Simulation summary

Within DFT-r2SCAN, monoclinic La2UO6 [C2/m, #12] is found to have a magnetic moment per atom of 0.0 μ_B/atom.